First-principles data

At the r²SCAN+rVV10 level, GeS2 in P42/nmc (+3.6% shear strain between [100] and [001]) shows an energy relative to the unstrained cell of 1.146 meV/atom and a shear stress of 0.439 GPa.

According to GGA-PBEsol, Ti2PtNiGe2 in R3m (-2% uniaxial strain along [0001]) has an energy relative to the unstrained cell of 4.679 meV/atom and a uniaxial stress, positive in tension of -4.688 GPa.